Calculated properties

Q: What does transition-state theory with Eckart tunneling on PW6B95-D3(BJ)//ωB97X-D3(BJ) give for the oxidative addition Rh(CH2CHCH2)(CO)2(g) + CH4(g) → RhH(CH2CHCH2)(CH3)(CO)2(g) (remark: the same calculation in ωB97M-V missed its lab check on rates; may be far slower at low pressure)?
A: The log10 of the high-pressure-limit rate constant (cm³ molecule⁻¹ s⁻¹) at 100 °C is -37.0, the log10 of the high-pressure-limit rate constant (cm³ molecule⁻¹ s⁻¹) at 200 °C is -31.9, the log10 of the high-pressure-limit rate constant (cm³ molecule⁻¹ s⁻¹) at 300 °C is -28.6 and the log10 of the high-pressure-limit rate constant (cm³ molecule⁻¹ s⁻¹) at 400 °C is -26.1.

Task: estimate the DFT-r2SCAN result for a Zn atom (bonded to 4 O; 3.92 Å from the defect) at interstitial H (charge -1; as a hydroxyl; nearest metals Ga at 2.5 Å, In at 2.6 Å, Zn at 2.6 Å, Zn at 3.0 Å and In at 3.1 Å) in amorphous indium gallium zinc oxide with an atomic ratio of In:Ga:Zn = 3:2:1 (remark: not checked against measurements; a learned potential made the glass; it may ionize in a larger cell; metals trap two of the electrons, and in HSE06 such forms are almost never as stable as charge +1; includes a lasting rearrangement of the glass; without the cell's charged background, about 0.2 eV higher per unit of positive charge; with the core hole its sign may differ).
Answer: initial-state contribution to the Zn 1s binding energy shift from the average over Zn atoms in the defect-free film -0.09 eV and change in the atom's initial-state Zn 1s binding energy on introducing the defect 0.08 eV

Task: estimate the rev-vdW-DF2 result for the reaction CH3OH* → CH2OH* + H* on Ru(0001) precovered with 1.3 hfac per nm² (1.59 nm² cell, hfac: hexafluoroacetylacetonate) (remark: this method missed its lab check on clean surfaces' barriers).
Answer: energy barrier for the surface reaction from the adsorbed initial state 0.75 eV and transition-state energy relative to the separately adsorbed products 0.92 eV

Task: estimate the r²SCAN ΔSCF on r²SCAN+rVV10 geometries result for a surface O atom (bonded to Zn and 2 Ga, and to Ta of the adsorbate; 0.6 Å below the adsorbate-free surface's top heavy atom) beside the adsorbed product of the step O-H* + O-Ta(NtBu)(NEt2)2* → (O)2Ta(NtBu)(NEt2)* + HNEt2 (earlier: Ta(NtBu)(NEt2)3 binds at O-H and loses NEt2 as HNEt2) on amorphous InGaZnO4 with a surface OH density of 6.9 nm⁻² (at a coverage of 0.86/nm²) (remark: its lab check passed, but had no case like this; one small patch, and a learned potential made the glass; the surface is metastable, as it has a lower form; the product may have lower forms).
Answer: O 1s core ionization energy (relative to the vacuum level of the surface with no adsorbate, calibrated using one experimental peak) 535.01 eV, XPS chemical shift of O 1s from the substrate component 0.46 eV, initial-state contribution to the O 1s core-level shift relative to the substrate peak 0.08 eV and final-state term of ΔE_B(O 1s) relative to the substrate peak 0.38 eV

Task: estimate the DFT-r2SCAN result for Ar at the Σ13 (320)[001] symmetric tilt grain boundary in fcc Cu (one solute atom per 0.69 nm²) (remark: only its sign was checked against measurements).
Answer: Rice-Wang strengthening energy per solute atom (positive = strengthening, negative = embrittling), solute in its most stable site on either fracture surface -4.44 eV and change in ideal work of separation per area, solute in its most stable free-surface site on either side -1.03 J/m²

Q: What does harmonic transition-state theory on r²SCAN+rVV10//rev-vdW-DF2 give for the elementary step *EtCp → *cyclo[C(CH2CH2)CHCHCHCH] + *H over Ir(100) (remark: the same calculation in rev-vdW-DF2 missed its lab check on barriers)?
A: The log10 k_fwd (s⁻¹) at 200 °C is 9.3, the log10 k_fwd (s⁻¹) at 300 °C is 9.8, the log10 k_fwd (s⁻¹) at 400 °C is 10.1 and the base-10 logarithm of the per-site reverse rate constant in s⁻¹ at 300 °C and unit coverages is 4.3.

Task: estimate the RPBE result for Ta_1 on Ni(100) (remark: the same calculation in r2SCAN+rVV10 missed its lab check on barriers).
Answer: minimum activation energy for surface diffusion by hopping 1.072 eV and exchange diffusion barrier with a surface atom 0.869 eV

Task: estimate the DFT-HSE06 result for the argon interstitial in rhombohedral lanthanum aluminate (R-3c) (remark: the carriers may be the host's own; r2SCAN misplaces the host's 4f levels; a lower state may be missing; the host's gap may be too narrow; this method missed its lab check).
Answer: transition level ε(2+/0) measured from the VBM 2.41 eV and transition level ε(2+/0) measured down from the CBM 3.07 eV

Task: estimate the DFT-PBEsol result for interfacial Ag at coincident Mo(110)/3C-SiC(111) (Si-terminated) (one solute atom per 0.84 nm², with SiC strained 2.3% and 0.2% to fit a 6:5 surface-cell match at 19.5° rotation) (remark: not checked against measurements; an idealized interface, with no sites tried inside the SiC).
Answer: minimum segregation energy over all sites, relative to a substitutional site in bulk Mo (negative if bound) -0.73 eV

Task: estimate the detailed balance with unit sticking on rev-vdW-DF2 result for HfCp2Cl2 adsorbed on Hf/N-terminated HfN(100) (remark: this method missed its lab check on binding energies).
Answer: desorption rate constant at 200 °C, log10(k/s⁻¹) -0.9, desorption rate constant at 300 °C, log10(k/s⁻¹) 2.2 and desorption rate constant at 400 °C, log10(k/s⁻¹) 4.4

Q: What does DFT-r2SCAN give for Ar trapped at a vacancy of O in ruthenium dioxide (RuO2) (P42/mnm) (Ar coordination: 3 Ru + 9 O) (remark: run without spin, though r2SCAN would give the crystal moments)?
A: The closest Ar-Ru contact is 2.23 Å, the closest Ar-O contact is 2.60 Å and the Ar offset from the closest perfect-lattice O position (a vacancy) is 0.09 Å.

Q: What does DFT-r2SCAN give for Mg_i diffusion in vanadium nitride (VN) (P-6m2)?
A: The Bader atomic charge of magnesium in the transition-state configuration is 1.60 e, the transition-state magnesium magnetic moment is 0 μ_B, the defect relaxation volume in the saddle-point configuration is 17.9 Å^3, the minimum Mg-N distance at the transition state is 1.82 Å and the minimum Mg-V distance at the transition state is 2.05 Å.

Task: estimate the DFT-HSE06 result for Sb on Zn's site in MgZn3Se4 (P-43m) (an ordered alloy).
Answer: minimum stable charge q_min -1 e

Q: What does DFT-HSE06 give for the zirconium-carbon pair (Zr_Hf–C_O) in baddeleyite-type hafnium oxide (charge +1, spin 1/2, on the O site with 3 Hf at a mean 2.08 Å, about C1 symmetry, nucleus: Hf with 7 O at 2.04 to 2.24 Å, 3.14 Å from the atom with the most spin) (remark: the isotropic part lacks core polarization)?
A: The Hf-177 isotropic HFCC is 27.5 MHz and the ¹⁷⁷Hf anisotropic hyperfine parameter b (A∥ = a + 2b) is 1.86 MHz.

Task: estimate the ωB97M-V//ωB97X-D3(BJ) result for gaseous NbF4(py) (name: tetrafluoro(pyridine)niobium) (remark: not checked against measurements).
Answer: adiabatic ionisation potential (AIP) 6.83 eV

Q: What does r²SCAN with semicore states give for an O atom (bonded to 1 Ga and 2 Zn at 1.82 to 1.92 Å) in amorphous indium gallium zinc oxide with an atomic ratio of In:Ga:Zn = 1:3:6 (non-defective cell, melt-quench realization 7) (remark: such values missed their lab check; a learned potential made the glass)?
A: The ¹⁷O QCC (C_Q) is 5.33 MHz.

Q: What does HSE06-D3(BJ)//r²SCAN+rVV10 give for the reaction O-AlMeCl* + NH2 → O-AlCl(CH2)* + NH3 (hydrogen abstraction by a radical; following O-H* + AlMe2Cl → O-AlMeCl* + CH4; the grafted Al is bonded to one O and one OH of the surface) on (101)-oriented alpha-cristobalite SiO2 with a silanol number of 4.9 OH/nm2 (all single silanols) (simulation cell of area 1.63 nm²)?
A: The calculated initial band gap E_g of the thin slab with its surface states is 6.39 eV, the vacuum-aligned highest occupied eigenvalue of the initial slab is -7.99 eV, the slab LUMO energy relative to vacuum before the reaction step is -1.60 eV, the calculated E_LUMO − E_HOMO of the thin slab in the TS configuration (surface states counted) is 3.26 eV, the calculated electronic gap of the thin slab model with its surface states following the reaction and release of any volatile product is 3.88 eV and the energy of the slab's highest occupied state with respect to vacuum after reaction and desorption of any gaseous byproduct is -6.60 eV.

Task: estimate the DFT-r2SCAN result for an O atom (neighbours In at 2.16 Å (which has 5 O), In at 2.30 Å (6 O), In at 2.30 Å (4 O), In at 2.40 Å (5 O), In at 2.48 Å (5 O); 2.68 Å from the defect) at an O vacancy holding one H (charge 0; as H on metal; the missing O was bonded to 2 In and 1 Ga; nearest metals Ga at 2.1 Å, In at 2.4 Å, In at 2.8 Å, In at 3.2 Å and In at 3.5 Å) in amorphous In-Ga-Zn oxide (In:Ga:Zn = 10:1:1) (remark: not checked against measurements; a learned potential made the glass; it may ionize in a larger cell; this form is never the stable one in HSE06).
Answer: one-third of the trace of the ¹⁷O hyperfine tensor -52.4 MHz, smallest-magnitude ¹⁷O A-tensor principal component -44.2 MHz, ¹⁷O hyperfine tensor eigenvalue of second-largest magnitude -44.5 MHz and ¹⁷O hyperfine coupling A_zz (largest-magnitude principal value) -68.4 MHz

Q: What does ωB97M-V//ωB97X-D3(BJ) give for the gas-phase reaction Hf(CH3O)3Cp + Si(NH2)4 → Hf(NHSi(NH2)3)(CH3O)3 + CpH (second reactant: a molecular model of an amino group; surface modeled: silicon nitride) (remark: not checked against measurements; the new group bends back onto the metal, which a surface may not allow)?
A: The Δ_rG(200 °C, 1 bar) is 24.2 kJ/mol, the Δ_rG(300 °C, 1 bar) is 24.0 kJ/mol and the Δ_rG(400 °C, 1 bar) is 23.9 kJ/mol.

Task: estimate the CCSD(T)//ωB97X-D3(BJ) result for the gas-phase insertion SiCl(CH3)3 + GeH2 → CH3Si(CH3)2GeH2Cl.
Answer: 298 K reaction enthalpy -136.7 kJ/mol

Task: estimate the ωB97M-V//ωB97X-D3(BJ) result for the reactant complex (RC) for the ligand-exchange reaction ScH2Cl + SiH4 → ScH3 + SiH3Cl in the gas phase (singlet spin state) (remark: not checked against measurements).
Answer: H(298 K) − ΣH(free reactants, 298 K) -30.9 kJ/mol

Task: estimate the rev-vdW-DF2 result for the CF2C(O)CHC(CF)O* → CC(O)CHC(CF2)O* + F* step on the (001) face of Al/Cu-terminated η2-CuAl, indexed with b < c < a (remark: this method missed its lab check).
Answer: energy barrier for the surface reaction from the adsorbed initial state 0.40 eV

Task: estimate the optB88-vdW//rev-vdW-DF2 result for adsorbed HI on the Si-terminated (10-12) surface of NbSi2 at a preadsorbed Si coverage of 9.8 atoms nm⁻² (A = 1.53 nm²) (remark: the same calculation in rev-vdW-DF2 missed its lab check on clean surfaces; an adsorbed state may be short-lived).
Answer: adsorption energy ΔE_ads (exothermic negative) -0.39 eV

Q: What does harmonic transition-state theory on RPBE//rev-vdW-DF2 give for the reaction MoO2I2* → MoO2I* + I* on Mo(321) precovered with 7.2 CO per nm² (1.11 nm² cell) (remark: the layer rearranges into a higher form than its reference, and a lower one may exist; it may split as it lands; the saddle has no imaginary mode on a rigid slab; the surface itself rearranges; may be too fast, as any rise to the separated fragments isn't counted)?
A: The log10 k_fwd (s⁻¹) at 200 °C is 10.8, the log10 k_fwd (s⁻¹) at 300 °C is 11.0 and the log10 k_fwd (s⁻¹) at 400 °C is 11.2.

Task: estimate the r²SCAN ΔSCF result for tantalum incorporated on the indium sublattice in zinc-blende indium phosphide (charge +2, atom: In with 4 P at 2.54 to 2.66 Å, 4.2 Å from the defect) (remark: such values missed their lab check, which had only other elements; one k-point can split like atoms by about 0.3 eV).
Answer: In 3d core-level shift relative to the perfect crystal 0.54 eV, initial-state contribution to the In 3d core-level shift relative to the perfect crystal 0.57 eV and final-state contribution to the In 3d core-level shift relative to the perfect crystal -0.03 eV

Q: What does BEEF-vdW on rev-vdW-DF2 geometries give for an ordered monolayer of the phosphonic acid C10H6F17O3P (R-PO(OH)2 → RPO3H* + H*, R = 1H,1H,2H,2H-perfluorodecyl, H* on a surface anion) on bare AlN(10-10) (3.24 molecules per nm², 1 per cell) (remark: not checked against measurements; protons moved, so the layer isn't quite the equation's product)?
A: The per-molecule reaction energy ΔE_r (from the uncoated surface and gaseous reactant, ΔE_r < 0 favorable) is -7.23 eV.

Q: What does ωB97M-V/C-PCM//B3LYP-D4 give for the aqueous cleavage of the W-O bond of WO2(OH)-OWO2OH (a cluster model of WO3) by acid hydrolysis with H3O⁺ (2 further explicit waters, etchant at 1 mol/L, hydrolysis) (remark: this method missed its lab check; rough, as its top isn't a saddle; the metal has fewer neighbors than in many solids, so may react far more easily than its film; the metal may hold too few waters; ωB97M-V's barriers on metals are below measured ones; forms with a further bridge, which can be much lower, were left out)?
A: The Gibbs free energy of activation ΔG‡ at 25 °C for the greatest climb from the reactants or any previously reached minimum is 44.0 kJ/mol and the per-bond log10 TST rate (rate in s⁻¹) for 1 M etchant at T = 25 °C is 5.1.

Task: estimate the HSE06 + one-dimensional multiphonon theory result for the nitrogen-indium pair (N_i–In_Ga) in alpha-gallium nitride (spin magnetic moments of 2 and 1 μB in charge states +1 and 0, respectively, metastable in charge state 0) (remark: the pair isn't bound at some charges; other routes probably dominate; such values missed their lab check badly, and real capture can be far faster).
Answer: electron capture cross section by direct multiphonon emission at 300 K for the defect in charge state +1 4.7e-17 cm², electron capture cross section by direct multiphonon emission at 150 K for the defect in charge state +1 8.5e-17 cm², electron capture cross section by direct multiphonon emission at 450 K for the defect in charge state +1 3.8e-17 cm², nonradiative electron capture coefficient at 300 K, direct multiphonon emission, for a center initially in charge state +1 1.2e-09 cm³/s and E_a of the electron capture cross section around 300 K, defect initially in charge state +1 -0.02 eV

Task: estimate the r²SCAN ΔSCF result for the magnesium-carbon pair (Mg_Hf–C_O) in ordered Hf0.5Zr0.5O2 (Pc) (polar orthorhombic phase, Hf and Zr in alternate (001) planes, charge -2, on the O site with 2 Hf at 2.04 to 2.14 Å and 1 Zr at 2.17 Å, atom: O with 1 C at 1.53 Å, 1 Mg at 2.03 Å, 1 Zr at 2.10 Å and 1 Hf at 2.73 Å, 1.5 Å from the defect) (remark: such values missed their lab check).
Answer: O 1s core-level shift relative to the same site in the perfect crystal 0.60 eV, O 1s core-level shift with respect to the site-averaged pristine bulk value 0.38 eV, initial-state O 1s binding-energy shift with respect to the corresponding site in the pristine crystal 0.70 eV and final-state relaxation contribution to the O 1s BE shift from the perfect-lattice value at the same site -0.10 eV

Task: estimate the rev-vdW-DF2 result for a subsurface Cl interstitial in Ti5Si3(0001) (Si/Ti termination) (2.1 Cl nm⁻², minimum-energy site for 2.15 Å ≤ depth ≤ 4.3 Å).
Answer: greatest distance moved by a host atom 0.19 Å and energy penalty for host lattice deformation 0.46 eV

Q: What does DFT-r2SCAN give for a Ga atom (bonded to 4 O; 3.27 Å from the defect) at interstitial H (charge -1; as H on metal; nearest metals Zn at 1.7 Å, Zn at 1.7 Å, Zn at 3.2 Å, Ga at 3.3 Å and Ga at 3.3 Å) in amorphous Ga-Zn oxide (Ga:Zn = 1:1) (remark: such values missed their lab check; a learned potential made the glass; usually not the lowest form at this charge)?
A: The ⁷¹Ga NMR quadrupolar coupling parameter C_Q is 16.1 MHz and the η (EFG) is 0.06.

Q: What does RPBE//r²SCAN+rVV10 give for the removal of one surface atom as NF3(g) on F/ZrN(100) with 7.2 F atoms nm⁻² adsorbed on the originally clean surface (cell area 0.84 nm²) (remark: not checked against measurements; an upper bound)?
A: The ΔE_removal at the most favorable site found, with any ligands drawn from the surface is 13.94 eV.